Within HLE17, TaWS₂Se₂ in P3m1, trigonal ((0001) plane strained biaxially by +3%, remaining dimensions unchanged) is found to have a D(E) averaged from about 0.2 eV below to about 0.2 eV above EF of 0.533 states/eV per atom.
Within HSE06+D3, Al2Te5 in Cmc21 (-1% biaxial strain in the (001) plane) is found to have a lowest q = 0 optical phonon frequency ν_opt (minus sign if imaginary) of 13.84 cm^-1.